Simulation summary

[LDA] RuCuAl3 in I4mm, (110) surface, 6.6 Å film: vacuum work function = 4.61 eV